First-principles data

formula & space group & method & result \\
\hline
Sc2BiSb & P63/mmc & r2SCAN+rVV10 & permittivity at 633 nm (ε1) 12; permittivity at 633 nm (ε2) 16 \\
Zr$_4$TiRh$_5$ & #123 & r²SCAN & plasma frequency 4.72 eV; rms Fermi velocity 3.57 ×10⁵ m/s; resistivity times mean free path 8.69 ×10⁻¹⁶ Ω m²; lowest plasma frequency 4.36 eV; highest plasma frequency 4.89 eV; resistivity times mean free path along best axis 7.99 ×10⁻¹⁶ Ω m² \\
Nb2VB6 & P6/mmm & r²SCAN & colour CIELAB (L*) 82; colour CIELAB (a*) 1; colour CIELAB (b*) 12; colour CIELAB (C*) 12 \\
Cl$_{6}$Li$_{2}$RbY & R-3, no. 148 & r2SCAN+rVV10 & mean Bader basin volume (Rb) 28.0 Å³; mean Bader basin volume (Li) 3.7 Å³; mean Bader basin volume (Y) 13.7 Å³; mean Bader basin volume (Cl) 33.0 Å³ \\